Calculated properties

formula  case  theory  remark  midgap formation energy [eV]  equilibrium charge state for a mid-gap Fermi level [e]  defect formation energy at the valence band maximum (q = -1) [eV]
AlSb  C-for-Sb substitution, atoms exchanged with reservoirs of the pure elements  HSE06  not checked against measurements  1.84  -1  2.71